Computed values

La₃Ta₂N₆(103) surface (space group No. 139) / r2SCAN / work function: 2.86 eV